Calculated properties

SrCN2 (01-12) (R-3m) on a Pb2ZrTiO6 (110) (I4mm) [perovskite (100)] substrate
functional: r2SCAN+rVV10
work of separation: 1.19 J/m^2
shortest nearest-neighbour distance across the interface: 2.20 Å
interface dipole potential: -1.05 eV

HgF2 (100) (Fm-3m) on a Cu2ZnSnS4 (100) (I-4) substrate
functional: r2SCAN+rVV10
work of separation: 1.82 J/m^2
shortest nearest-neighbour distance across the interface: 1.97 Å
interface dipole potential: 1.70 eV

ZnS (111)B (F-43m) on a BaO2H2 (001) (P2_1/c) substrate, lattice match 2
functional: r2SCAN+rVV10
work of separation: 1.36 J/m^2
shortest nearest-neighbour distance across the interface: 1.96 Å
interface dipole potential: 2.50 eV

Ta2AlC (0001) (P6_3/mmc) on a Ba2CaWO6 (101) (I4/m) substrate
functional: r2SCAN+rVV10
remark: this method failed a lab check: work of separation
work of separation: 1.33 J/m^2